Computed values

compound & symmetry & case & method & work function Φ [eV] \\
\hline
Al3 Co4 Fe1(103) surface & P4/mmm & - & RPBE & 4.43 \\
CsCl-type LaAg(110) surface & - & - & r2SCAN & 2.84 \\
Ir2 Mo1 Ti3(151) surface & Cmmm & - & r2SCAN & 4.20 \\
Nb2 Ta5(105) surface & I4/mmm & - & r2SCAN & 4.40 \\
Sc2PdIn & Fm-3m & (311) surface & r2SCAN & 3.64 \\
Ni3 P4 Pr2(112) surface & P-4m2 & spin polarisation off & r2SCAN & 3.76 \\
CuAu8 & I4/mmm & (211) surface & r2SCAN & 4.99 \\
Ga1 Mn5(131) surface & Cmmm & - & r2SCAN & 4.39 \\
V6CN2 & P-31m & (0001) surface & r2SCAN & 4.78 \\
Cu1 La5 Pb3(11-22) surface & P63/mcm & - & r2SCAN & 3.19 \\
MnNi4 & I4/m & (121) surface & r2SCAN & 4.75 \\
CaPd5Ge2 & I4/mmm & (114) surface & r2SCAN & 4.23 \\
C2 Nb3(01-15) surface & R-3m & - & r2SCAN & 4.06 \\
LaNiSi2 & Cmcm & (100) surface, no spin & r2SCAN & 3.76 \\
Ge1 Ir1 Sc1(101) surface & Pnma & - & r2SCAN & 3.55 \\
Co3 Ga2 Ge2(011) surface & Immm & - & r²SCAN+rVV10 & 4.73 \\
Fe5GaAl4 & P4/mmm & (111) surface & r2SCAN & 4.51 \\
C1 Ti6(0001) surface & P-31m & - & r2SCAN & 4.51 \\
Pd5 Se4(10-3) surface & P21/c & - & r²SCAN+rVV10 & 5.36 \\
N2 Ti1 Zr2(101) surface & C2/m & - & r2SCAN & 2.58 \\
YVB4 & Pbam & (041) surface & r2SCAN & 3.90 \\
Co2 Ga2 Ge1(01-11) surface & P-3m1 & spin polarisation off & r²SCAN+rVV10 & 4.68 \\
Bi5 Cd2 In1(010) surface & Cm & - & RPBE & 3.88 \\
Hg3 Li1(20-21) surface & P63/mmc & - & r2SCAN & 3.97 \\